Within TASK on r2SCAN geometries, antimony-doped germanium (Fd-3m) with a substitutional dopant concentration of 3.4×10²⁰ cm⁻³ (0.781 at.%) (non-SOC calculation, ordered array of neutral impurities, host at its undoped r2SCAN lattice constants, conduction band edge defined at L) (remark: the same calculation in HSE06 missed its lab check; the band edge that is followed isn't the host's outermost in this method) is found to have a theoretical change in the band gap on doping (between the host-like band edges) of -0.007 eV.
Al-substituted Si3Ge (P-4m2, 0.694% of Si atoms replaced, dopant density 2.5×10²⁰ cm⁻³) (ordered alloy, periodic array of neutral dopants, site beside 2 Si and 2 Ge, at the undoped r2SCAN lattice, site symmetry mm2, no spin-orbit coupling) was studied in r2SCAN (remark: the same calculation in HSE06 missed its lab check; another form is close in energy, and other methods may prefer it), where its theoretical change in the band gap on doping (between the host-like band edges) equals -0.037 eV.
bulk SiGe (F-43m) in which 3.7% of the germanium sites are occupied by aluminum (impurity density 8.7×10²⁰ cm⁻³) (ordered alloy, neutral dopants in a periodic supercell, undoped r2SCAN lattice parameters, without SOC) was studied in HSE06 on r2SCAN geometries (remark: this method missed its lab check), where its theoretical change in the band gap on doping (between the host-like band edges) equals -0.094 eV.
InGaZnO4 (R3m) with Nb on 6.25% of the Zn sites (7.7×10²⁰ cm⁻³) (crystal with Ga and Zn in separate layers, periodic array of neutral dopants, at the undoped r2SCAN lattice, no spin-orbit coupling) was studied in LAK on r2SCAN geometries (remark: the same calculation in HSE06 missed its lab check; dopant states pin the Fermi level, so the carrier count is an estimate), where its theoretical change in the band gap on doping (between the host-like band edges) equals 0.086 eV.
Within r2SCAN, H-doped SnO2 (P42/mnm, 1.56% of O sites substituted, 8.6×10²⁰ cm⁻³) (periodic dopants in charge state q = 0, undoped lattice parameters from r2SCAN, w/o SOC) (remark: the same calculation in HSE06 missed its lab check) is found to have a theoretical change in the band gap on doping (between the host-like band edges) of 0.195 eV.
Within r2SCAN, β-Ga2O3 (C2/m) with W on 2.5% of the Ga sites (9.5×10²⁰ cm⁻³) (periodic array of neutral dopants, site beside 6 O, at the undoped r2SCAN lattice, no spin-orbit coupling) (remark: the same calculation in HSE06 missed its lab check; dopant states pin the Fermi level, so the carrier count is an estimate) is found to have a theoretical change in the band gap on doping (between the host-like band edges) of 0.108 eV.
bulk InP (F-43m) in which 3.7% of the indium sites are occupied by beryllium (impurity density 7.3×10²⁰ cm⁻³) (ordered neutral dopants, r2SCAN+rVV10 lattice parameters of the pristine host, spin-orbit coupling neglected) was studied in HSE06 on r2SCAN geometries (remark: this method missed its lab check), where its theoretical change in the band gap on doping (between the host-like band edges) equals -0.010 eV.
3C-SiC (F-43m) containing 1.5×10²¹ cm⁻³ of substitutional N_C (3.12% of the C sublattice) (periodic dopants in charge state q = 0, undoped lattice parameters from r2SCAN, w/o SOC) was studied in HSE06 on r2SCAN geometries (remark: this method missed its lab check), where its theoretical change in the band gap on doping (between the host-like band edges) equals -0.023 eV.
Ti-doped In2O3 (Ia-3, 9.5×10²⁰ cm⁻³, 3.12% of In sites substituted) (periodic neutral impurity centers of point group 2, first coordination shell of 6 O, pristine r2SCAN lattice vectors, non-SOC calculation) was studied in HSE06 on r2SCAN geometries (remark: this method missed its lab check; another form is close in energy, and other methods may prefer it), where its theoretical change in the band gap on doping (between the host-like band edges) equals -0.015 eV.
R3m-phase InGaZnO4 doped on the Ga site at Hf/(Hf + Ga) = 11.1 at.% (1.4×10²¹ Hf atoms/cm³) (Ga and Zn ordered into separate layers, periodic impurities in the neutral charge state, lattice vectors from r2SCAN before doping, SOC off) was studied in TASK on r2SCAN geometries (remark: the same calculation in HSE06 missed its lab check), where its theoretical change in the band gap on doping (between the host-like band edges) equals 0.066 eV.
Within LAK on r2SCAN geometries, bulk SiGe (F-43m) in which 3.12% of the silicon sites are occupied by indium (impurity density 7.3×10²⁰ cm⁻³) (ordered alloy, neutral dopants in a periodic supercell, undoped r2SCAN lattice parameters, without SOC) (remark: the same calculation in HSE06 missed its lab check) is found to have a theoretical change in the band gap on doping (between the host-like band edges) of -0.140 eV.
O-doped GaN (P63mc, 2.78% of N sites substituted, 1.2×10²¹ cm⁻³) (periodic dopants in charge state q = 0, undoped lattice parameters from r2SCAN, w/o SOC) was studied in LAK on r2SCAN geometries (remark: the same calculation in HSE06 missed its lab check), where its theoretical change in the band gap on doping (between the host-like band edges) equals -0.143 eV.
Within TASK on r2SCAN geometries, 4H-SiC (P63mc) with a substitutional P concentration of 1.0×10²¹/cm³ (2.08% of C lattice sites) (r2SCAN cell dimensions of the dopant-free crystal, periodic neutral dopants, h site 4-fold coordinated by Si, local point group 3m, spin-orbit effects excluded) (remark: the same calculation in HSE06 missed its lab check; another form is close in energy, and other methods may prefer it) is found to have a theoretical change in the band gap on doping (between the host-like band edges) of -0.114 eV.
Within TASK on r2SCAN+rVV10 geometries, 2H-WSe2 (P63/mmc) with a substitutional Ta_W density of 3.2×10²⁰ cm⁻³ (2% of the W sublattice) (layered bulk crystal, periodic neutral dopants, pristine r2SCAN+rVV10 cell, no SOC) (remark: the same calculation in HSE06 missed its lab check) is found to have a theoretical change in the band gap on doping (between the host-like band edges) of -0.031 eV.
bulk GaAs (F-43m) in which 3.7% of the gallium sites are occupied by magnesium (impurity density 8.1×10²⁰ cm⁻³) (periodic dopants in charge state q = 0, undoped lattice parameters from r2SCAN, w/o SOC) was studied in TASK on r2SCAN geometries (remark: the same calculation in HSE06 missed its lab check), where its theoretical change in the band gap on doping (between the host-like band edges) equals -0.003 eV.
Within HSE06 on r2SCAN geometries, SnO2 (P42/mnm) with Ta on 3.12% of the Sn sites (8.6×10²⁰ cm⁻³) (periodic array of neutral dopants, at the undoped r2SCAN lattice, no spin-orbit coupling) (remark: this method missed its lab check) is found to have a theoretical change in the band gap on doping (between the host-like band edges) of 0.003 eV.